Calculated properties

crystal & symmetry & theory & result \\
\hline
Au2Ca3Sr & Pmc21 & r2SCAN meta-GGA & mean Sr Bader volume 23.0 Å^3; mean Ca Bader volume 17.3 Å^3; mean Au Bader volume 52.8 Å^3 \\
Zn2NBr & Pna21 & r2SCAN meta-GGA & mean Zn Bader volume 13.3 Å^3; mean N Bader volume 14.1 Å^3; mean Br Bader volume 31.4 Å^3 \\